Crystal; Space group; Case; Theory; Calculated energy gap [eV]; expt.
Ba₂BiH; P4/nmm; -; evGW0@r2SCAN; 1.34; -
Zn2Cd2S2SeTe; Aem2; -; PBEsol+D3(BJ); 0.71; -
Bi₂InZn₂; I4/mmm; -; HSEsol+SOC; 0.00; -
cyclododecasulfur (S); -; biaxially strained by +3% in the (001) plane, cell otherwise fixed; GW (G₀W₀@r2SCAN); 3.90; unstrained S (Fddd): band gap 2.6 eV (300 K)
CrNi₂Te₄; C2/m; -; DFT (PBEsol); 0.00; -
Cr₂Nb₆Sn; Imm2; -; DFT (PBEsol); 0.00; -
BaNiS₃; P6₃/mmc; same cell size and shape as BaPdS₃; HSE06 hybrid DFT; 0.68; -
OV; R-3m; initially R-3m; r2SCAN+SOC; 0.00; -